DFT results

compound, symmetry, case, functional, result
ZrPd5Ag2, No. 139, -, EAM (force field), elastic constant C44 52.40 GPa; Poisson's ratio (Hill average) 0.391; longitudinal speed of sound in a polycrystal 4.040 km/s; transverse speed of sound in a polycrystal 1.707 km/s; elastic Debye temperature 225.9 K
HfSi2O6, C2/c, -, HSE06, lattice constant a 9.879 Å; lattice constant b 9.148 Å; lattice constant c 5.383 Å
CuGaBr4, I-4, "neutral Ga-on-Cu antisite, 30-atom cell, from the pure elements", HSE06, formation energy 0.3 eV
BaSr2CaZr2Ti2O12, No. 160, -, SevenNet-l3i5 (machine-learned potential), highest zone-centre vibration of the computed cell 845.6 cm⁻¹